Computed values

We ran r2SCAN on HSE06 geometries on Ni on Y's site in cubic Y2O3 (space group Ia-3) (charge 0, spin 1/2, on the Y site with 6 O at a mean 2.28 Å, about Ci symmetry, nucleus: Y with 6 O at 2.24 to 2.34 Å, 3.4 Å from the atom with the most spin, mean of 2 alike) (remark: hardly checked against measurements for such a metal; the isotropic part lacks core polarization) and found that its isotropic part of the ⁸⁹Y hyperfine tensor is -0.76 MHz and its axial component b of the ⁸⁹Y hyperfine tensor (where A∥ = a + 2b) is 0.14 MHz.

We ran r2SCAN on HSE06 geometries on the Si-Y pair (Si(Hf)–Y(Hf)) in o-hafnium oxide (space group Pca2_1, No. 29) (charge 0, spin 1/2, about C1 symmetry, nucleus: Y with 8 O at 2.21 to 2.81 Å, part of the defect, 4.44 Å from the atom with the most spin) (remark: a lower, rearranged state exists; the electron may be partly the host's own; the isotropic part lacks core polarization) and found that its isotropic part of the ⁸⁹Y hyperfine tensor is 0.18 MHz and its axial component b of the ⁸⁹Y hyperfine tensor (where A∥ = a + 2b) is 0.03 MHz.